First-principles data

Ga dangling bond (backed by three As) with added F near the interface of Al2O3 on In0.5Ga0.5As(110), In₀.₅Ga₀.₅As side of interface 2, the lower (110) face of In₀.₅Ga₀.₅As against Al₂O₃, 0.8 Å in by r²SCAN (remark: one site in one model; the site was built around H, so may be tight; a lower structure may be missing; a nearby site is lower; a lower state of another sort isn't counted; not checked against measurements) -> binding energy (positive if bound) relative to interstitial F 8.0 Å into the In0.5Ga0.5As (Fermi level at the VBM of In0.5Ga0.5As) 1.33 eV, binding energy (positive if bound) relative to interstitial F 8.0 Å into the In0.5Ga0.5As (Fermi level at mid-gap of In0.5Ga0.5As) 1.33 eV, binding energy (positive if bound) relative to interstitial F 8.0 Å into the In0.5Ga0.5As (Fermi level at the CBM of In0.5Ga0.5As) 1.33 eV